Computed values

formula & space group & case & functional & remark & result \\
\hline
bare NiSi (010) substrate (Pnma axes, b < a, c) & - & Cl atom (bonded to P) of intact adsorbed PCl3, coverage = 0.89/nm2 & r²SCAN ΔSCF on r²SCAN+rVV10 geometries & its lab check passed, but had no case like this; the thin slab distorts; the surface is metastable, as it has a lower form; at best metastable, as a reacted form is lower & Cl 2p3/2 core-level binding energy relative to E$_F$ (calibrated against one experimental peak) 198.67 eV \\
alpha-gallium(III) nitride & - & Mn-for-Ga substitution next to a Be-for-Ga substitution, charge -1, spin 2, about Cs symmetry, nucleus: Ga with 4 N at 1.93 to 1.97 Å, 3.13 Å from the atom with the most spin, mean of 2 alike & hybrid DFT (HSE06) & - & ⁶⁹Ga quadrupolar coupling constant C$_Q$ -9.76 MHz; η 0.80; N↑ − N↓ in the atom's Voronoi cell 0.012 electrons; N$_s$↑ − N$_s$↓ in the atom's PAW sphere 0.003 electrons; l = 1 component of the spin population in the atom's PAW sphere 0.006 electrons; atomic d spin population ρ$_d$ (PAW sphere) 0.002 electrons \\
α-cristobalite SiO2(101) with 4.9 single silanols per nm² & - & band of the Si-O stretch of OH bonded to Si (mixed with the bend of OH bonded to Si; motion of the slab's own bonds; the higher in wavenumber of 2 such; 5 modes per cell) at the reacting site before the step B-O-H* + HfCl4 → B-O-HfCl3* + HCl (earlier: BCl3 binds at O-H and loses Cl as HCl, then H2O replaces the grafted group's Cl with OH, releasing HCl (twice)), 1.6 nm² cell & rev-vdW-DF2 & - & mean length of the bonds involved in the stretch 1.634 Å \\
β-gallium(III) oxide & C2/m & Li-for-Ga substitution next to a Be-for-Ga substitution, charge -2, spin 1/2, on the Ga site with 4 O at a mean 1.84 Å and the Ga site with 6 O at a mean 2.00 Å, about C1 symmetry, nucleus: Ga with 4 O at 1.81 to 1.86 Å, 3.37 Å from the atom with the most spin & r²SCAN on HSE06 geometries & - & ⁶⁹Ga quadrupolar coupling constant C$_Q$ -19.6 MHz; N↑ − N↓ in the atom's Voronoi cell -0.001 electrons \\
the reaction CH3CH(CH3)OH* → CH3C(CH3)OH* + H* on Rh(111) precovered with 1.9 (Cp) per nm² & - & 1.57 nm² cell & RPBE//rev-vdW-DF2 & the clean surface's cell may differ in width & difference in gas-referenced transition-state energy between the covered and clean surfaces (covered − clean) 0.16 eV \\
AlN(10-10), with one OH on each top Al and one H on each top N & - & band of the O-H stretch of weakly hydrogen-bonded OH bonded to Al (4 modes per cell) at the reacting site before the step O-H* + MoO2Cl2 → O-MoO2Cl* + HCl, 0.9 nm² cell & rev-vdW-DF2 & not checked against measurements & IR band intensity per simulation cell (electric field along the surface normal) 51 km/mol \\
clean Cu(111) & - & Sn atom (bonded to 4 N, and to 2 Cu of the surface) of intact adsorbed Sn(NMe2)4, coverage = 0.67/nm2 & RPBE ΔSCF on r²SCAN+rVV10 geometries & not checked against measurements; partly dissociated, with a bond stretched by over 18%; at best metastable, as a reacted form is lower & core-level Sn 3d5/2 binding-energy shift (relative to Sn bonded to 4 N in gaseous Sn(NMe2)4, after adding the adsorbate-free surface's work function) -1.66 eV \\
reactant complex of the gas-phase ligand exchange AlHF2 + AlH3 → AlH2F + AlH2F & - & singlet state & ωB97M-V//ωB97X-D3(BJ) & not checked against measurements & relative enthalpy at 298 K (vs. separated reactants) -114.5 kJ mol⁻¹ \\
zinc-blende ZnTe & - & Sc-for-Zn substitution, overall spin moment 0 μB when the defect charge is +1, 1 μB when it is 0 & DD-r²SCAN & such values missed their lab check & vertical transition energy for radiative electron capture, initial charge state +1 0.53 eV; vertical photoionization energy for electron emission from charge state 0 0.89 eV; photon energy of vertical emission on hole capture at charge 0, if radiative 1.60 eV; vertical absorption energy for exciting a valence band electron to the defect at charge +1 1.96 eV \\
aqueous H$_2$O$_2$ + HCl oxidation of the Si–H bond of SiF$_3$-H & - & stepwise oxidation mechanism, with 3 additional explicit waters, etchant as a preformed complex at 1 M & ωB97M-V/C-PCM//B3LYP-D4 & this method missed its lab check; the change with temperature is unreliable & base-10 logarithm of the per-bond Eyring rate in s⁻¹ at 80 °C and a pre-associated etchant concentration of 1 mol L⁻¹ -4.5 \\
θ-aluminum oxide & C2/m & N-for-O substitution next to a Hf-for-Al substitution, most stable geometry for each charge state & DD-r²SCAN & not checked against measurements & lowest diagonal component of the elastic dipole tensor in its principal axes, for charge state -2 and a Fermi level at the valence band edge (positive if it swells the crystal) 18.0 eV; intermediate principal component of the defect elastic dipole in charge state -2, Fermi energy at the valence-band maximum, positive for a defect that expands the host 22.1 eV; highest elastic dipole principal value for the defect with charge -2, Fermi level at the top of the valence band (expansion positive) 24.6 eV \\
Si$_2$H$_6$(ads) on NbSi$_2$(10$\bar{1}$2) (Si-term., 3.9 N(CH$_3$)$_2$/nm² preadsorbed) & - & in-plane cell area 1.53 nm² & r²SCAN+rVV10//rev-vdW-DF2 & the same calculation in rev-vdW-DF2 missed its lab check on clean surfaces; the layer rearranges into a higher form than its reference, and a lower one may exist; an adsorbed state may be short-lived & energy of adsorption (negative = exothermic) -0.40 eV \\
otherwise bare Si(001)-2×1 surface with rebonded SB-type steps & - & reaction Br* + H* → HBr(g) (recombinative desorption) at the two atoms of the upper terrace's last dimer (Ge-Br and Ge-H), A = 4.73 nm² per surface cell & r²SCAN+rVV10 & not checked against measurements; a structure isn't fully relaxed; the steps were kept buckled, though a level form with spins is lower in some methods & reaction energy to the separated products 2.12 eV \\
amorphous In-Ga-Zn-O (In:Ga:Zn = 1:4:1) & - & Ga atom (bonded to 4 O at 1.81 to 1.92 Å) (the lower in coupling of 2 such), defect-free, melt-quenched sample 7 & r²SCAN with semicore states & such values missed their lab check; a learned potential made the glass & quadrupole interaction constant C_Q of the ⁷¹Ga nucleus -20.9 MHz \\
HfAl$_2$O$_5$ in non-crystalline form & - & reaction Hf-O + H2 → Hf-H + H-O of one molecule with one Hf-O bond, one typical site with d(Hf–O) = 2 Å, CN(attacked Hf) = 7 O, CN(leaving O) = 1 Al + 2 Hf, angles at O = 103° and 121° to this bond & r²SCAN on r²SCAN+rVV10 geometries & the same calculation in r2SCAN+rVV10 missed its lab check on reaction energies; a learned potential made the glass; the search is unsure in glasses with a metal; the attacked bond doesn't fully break & reaction energy ΔE referenced to the isolated molecule and the bare glass, negative if favorable 1.76 eV \\
gas-phase dissociative electron attachment e⁻ + Sc(NMe2)3 → Sc(NMe2)2⁻ + NMe2 & - & - & r²SCAN-D4//ωB97X-D3(BJ) & not checked against measurements & E$_{th}$ (thermochemical, 0 K) 3.06 eV \\
Mg/Zr co-substituted GaN in the layered hexagonal phase, kept flat, with cation-site fractions of 8.33% and 8.33%, respectively & - & ε$_{xx}$ = ε$_{yy}$ = -2% referred to the wurtzite phase's (0001) plane, one SQS realization, Ga$_{40}$Mg$_4$Zr$_4$N$_{48}$ & DFT (r2SCAN) & not checked against measurements & energy relative to the wurtzite film 530.5 meV per formula unit \\
In$_3$AlAs$_4$ & P$\bar{4}$3m & K-for-In substitution, alloy with an ordered atomic arrangement & DD-RSH-CAM & a charge may not be stable & zero-phonon line (ZPL) for hole capture at q = -1 0.61 eV; E$_{rel}$ (h⁺ capture at q = -1) 0.42 eV; classical hole capture barrier (q = -1) 0.02 eV \\
interfacial N dangling bond backed by three Ga, with F added, in Si$_3$N$_4$ on the polar faces of GaN & - & 1.0 Å into the GaN from its (000$\bar{1}$) nitrogen-face interface with Si$_3$N$_4$ (interface 2) & hybrid DFT (HSE06) & one site in one model; the passivant doesn't stay bonded at the defect; the defect moves or rebonds away from this site; its depth differs with its charge; this method missed its lab check & Fermi contact coupling of 14N at the atom carrying the most spin, charge state -1 27.3 MHz \\
hydroxylated m-HfO$_2$(001) slab with 7.6 bridge-bonded OH per nm² of surface & - & C atom (bonded to 3 H and N; one of 2 alike) of intact adsorbed HNMe2, coverage = 0.95/nm2 & HSE06 ΔSCF on r²SCAN+rVV10 geometries & its lab check passed, but had no case like this & binding energy E$_b$ of the carbon 1s level with respect to the vacuum level of the surface without adsorbates (calibrated to one measured line) 290.65 eV \\
amorphous In-Ga-Zn oxide (In:Ga:Zn = 2:1:2) & - & O atom (bonded to 1 In, 1 Ga and 1 Zn; to 1 In, 1 Ga and 2 Zn without the defect; 2.84 Å from the defect) at an O vacancy (charge +2; the missing O was bonded to 1 In, 1 Ga and 1 Zn; nearest metals Zn at 2.7 Å, Zn at 2.7 Å, Ga at 2.8 Å, In at 3.1 Å and Ga at 3.6 Å) & DFT (r2SCAN) & not checked against measurements; a learned potential made the glass; includes a lasting rearrangement of the glass; without the cell's charged background, about 0.2 eV higher per unit of positive charge; with the core hole its sign may differ & O 1s binding energy shift in the initial-state approximation, relative to the O mean in the pristine film -0.07 eV; O 1s binding energy shift without final-state effects, relative to the same atom in the absence of the defect 0.14 eV \\
diamond(111), with one H on each top C atom & - & Cl atom (in ClMoO2; bonded to Mo) of the adsorbed product of the step C-H* + MoO2Cl2 → C-MoO2Cl* + HCl, coverage 1.14 per nm² & r²SCAN on r²SCAN+rVV10 geometries & the product may have lower forms; less sure, as electrons probably drifted into a level that the hole pulls down & Q$_{Bader}$ of Cl (final state, incl. core-hole charge) 0.10 e; screening electrons gained by the adsorbate with the core hole (Bader count, which overstates charge transfer) 0.39 \\
amorphous In-Zn-O with In:Zn = 1:1 & - & In atom (bonded to 5 O; 2.69 Å from the defect) at interstitial H (charge +1; as a hydroxyl; nearest metals In at 2.6 Å, In at 2.7 Å, In at 2.8 Å, Zn at 3.0 Å and In at 3.1 Å) & LAK on r²SCAN geometries & such values missed their lab check, which had only other elements; a learned potential made the glass & ¹¹⁵In NQCC (C_Q) -211 MHz \\
silicon–carbon bond cleavage by H$_3$PO$_4$ under aqueous conditions for SiC or SiCO modeled as the cluster SiF$_3$-CH$_2$SiH$_3$ & - & 3 extra explicit H2O, [etchant] = 1 M, associative pathway & PBE0-D3(BJ)/SMD//B3LYP-D4 & this method missed its lab check & G(reactant complex) − G(separated reactants) at 25 °C 29.9 kJ mol⁻¹; Gibbs energy of the first transition state relative to the separated reactants (2 Si-O bonds form, 25 °C) 86.8 kJ/mol; G(adduct intermediate) − G(separated reactants) at 25 °C 62.6 kJ mol⁻¹; ΔG$_{TS2}$ relative to the free reactants (Si-C breaking with H transfer, T = 25 °C) 148.6 kJ mol⁻¹; Gibbs free energy change from the separated reactants to the product complex at 25 °C -52.6 kJ mol⁻¹ \\
amorphous Ga-Zn-O with Ga:Zn = 1:2 & - & Ga atom (bonded to 4 O; 2.99 Å from the defect) at an O vacancy holding one H (charge +1; as H on metal; the missing O was bonded to 1 Ga and 2 Zn; nearest metals Ga at 1.7 Å, Zn at 2.0 Å, Zn at 2.1 Å, Ga at 3.0 Å and Zn at 3.4 Å) & LAK on r²SCAN geometries & such values missed their lab check; a learned potential made the glass & quadrupole interaction constant C_Q of the ⁷¹Ga nucleus 7.9 MHz \\
SiCl adsorbed on the mixed cobalt/silicon-terminated (100) face of CoSi already covered with 10.2 oxygen atoms per square nanometer & - & in-plane cell area 1.17 nm² & RPBE//rev-vdW-DF2 & the same calculation in rev-vdW-DF2 missed its lab check on clean surfaces; the surface itself rearranges; the layer rearranges into a lower form than its reference; an adsorbed state may be short-lived; may include a further rebuilding of the surface & formation energy relative to SiH$_4$(g), HCl(g) and H$_2$(g) -0.86 eV; ΔΔE_ads vs. clean surface (positive = weaker binding) -0.03 eV \\
initially bare Al(100), after adsorbing 12.6 I per nm² & - & 1.27 nm² cell & r²SCAN+rVV10 & a lower structure may exist; a rebuilt layer, which a real surface needn't reach; this method missed its lab check on level shifts & electron work function 5.34 eV; modification-induced work function change, ΔΦ 0.92 eV \\
reaction Al(CH3CH(CH2)CH3)2(hfac)* → Al(CH3CH(CH2)CH3)(hfac)* + CH3CH(CH2)CH3* on Al/Cu-terminated θ-CuAl2(101) & - & hfac: hexafluoroacetylacetonate & rev-vdW-DF2 & this method missed its lab check; the barrier may be far too high, as the top wasn't joined to the reactant; no saddle, as the path falls straight to the products; further bonds break past the saddle & peak energy of the proposed reaction pathway with respect to the gaseous reactant -1.50 eV \\
cubic gallium(III) phosphide & - & Ag-for-Ga substitution, overall spin moment 2 μB when the defect charge is 0, 1 μB when it is -1 & hybrid DFT (HSE06) & the spin is unsure; from an extrapolated curve; such barriers missed their lab check, and real ones can be far lower & hole capture barrier E$_b$ (classical, CCD, initial charge state q = -1) 0.26 eV \\
HfZrO$_4$ (HZO) & Pc & Sc-for-Hf substitution next to a F-for-O substitution, polar orthorhombic phase, Hf and Zr in alternate (001) planes, charge +1, spin 1/2, on the O site with 2 Hf and 1 Zr at a mean 2.11 Å, about C1 symmetry, nucleus: Hf with 7 O at 2.02 to 2.26 Å, 3.18 Å from the atom with the most spin & r²SCAN on HSE06 geometries & a lower, rearranged state exists; the isotropic part lacks core polarization & Hf-177 isotropic HFCC -2.17 MHz; ¹⁷⁷Hf anisotropic hyperfine parameter b (A∥ = a + 2b) 0.34 MHz \\
the reactant complex of the gas-phase insertion MoCp2Cl2 + SiH2 → Mo(SiH2Cl)Cp2Cl & - & singlet & PW6B95-D3(BJ)//ωB97X-D3(BJ) & not checked against measurements & relative enthalpy at 298 K (vs. separated reactants) -113.7 kJ mol⁻¹ \\
diamond cubic silicon & - & Cr at an interstitial site next to Au on a lattice site, charge +1, spin 1, about C3v symmetry, nucleus: Cr with 9 Si at 2.49 to 2.77 Å and 1 Au at 2.59 Å, part of the defect and with the most spin & r²SCAN on HSE06 geometries & transition-metal guests' couplings missed their lab check; may be spin-contaminated; the orbital term is left out, and may be large; in a test radical the isotropic part was over 25% off the all-electron value & isotropic component of the chromium-53 hyperfine tensor 18.7 MHz; anisotropic hyperfine constant b of ⁵³Cr (A∥ = a + 2b) 2.86 MHz \\